Computed values

Compound  Method  Remark  0 K bond dissociation energy [eV]
gas-phase dissociation ZrCl(OMe) → Zr(OMe) + Cl  ωB97M-V//ωB97X-D3(BJ)  not checked against measurements; a ground state's spin is unsure  5.08